Computed values

According to TASK, interstitial H near the interface of amorphous SiO2 on amorphous InGaZnO4 (model 2) (3.5 Å into the amorphous InGaZnO4 from interface 2, bonded to 1 O at charge +1, bonded to 1 Ga + 1 In at charge -1) (remark: one site in one model; one charge is only metastable; the glass itself may hold the carrier; not converged with the cell's size; a charge may be bound only by the small cell; the same calculation in HSE06 missed its lab check) has a trap energy E_T − E_V for the 0/-1 transition, with respect to the a-InGaZnO4 valence band of -0.11 eV. At the HISS level, V_O with NH added, near the amorphous Al2O3/amorphous InGaZnO4 interface (depth in a-InGaZnO4 = 0.2 Å, relative to interface 1) (remark: one site in one model; a metastable level in HSE06; the glass itself may hold the carrier; the passivant doesn't stay bonded at the defect; includes a wider rearrangement of the stack; an unsure charge correction; the same calculation in HSE06 missed its lab check) shows a trap energy E_T − E_V for the +3/+2 transition, with respect to the a-InGaZnO4 valence band of 2.88 eV.